At the r2SCAN+rVV10 level, V<sub>4</sub>Cu<sub>5</sub>O<sub>12</sub> [C2/c, monoclinic] shows a heat of formation of -1.8 eV atom⁻¹.

At the r²SCAN level, Mn<sub>6</sub>Cu<sub>2</sub>In [Immm, orthorhombic] (remark: not the ground state; doubtful) shows a heat of formation of 0.5 eV atom⁻¹.

At the BEEF-vdW level, Nb<sub>2</sub>Fe<sub>3</sub>Sn<sub>2</sub> [R3m, rhombohedral] shows a heat of formation of -0.1 eV atom⁻¹.

According to PBEsol, Ba<sub>2</sub>AgAl [R3m, rhombohedral] has a heat of formation of -0.2 eV atom⁻¹.

According to r²SCAN, Ti<sub>2</sub>NbWCo<sub>4</sub>Al<sub>4</sub> [Cm, monoclinic] has a heat of formation of -0.3 eV atom⁻¹.

According to r2SCAN+rVV10, SnPt3Te8 [C2/m] (remark: doubtful: it includes the strain energy of another functional's geometry) has a heat of formation of -0.4 eV atom⁻¹.

According to WC, Hf<sub>3</sub>VFe<sub>4</sub> [P4/mmm, tetragonal] has a heat of formation of -0.3 eV atom⁻¹.

According to r²SCAN, CoCu<sub>4</sub>Ag<sub>4</sub> [I4/mmm, tetragonal] (remark: not the ground state) has a heat of formation of 0.2 eV atom⁻¹.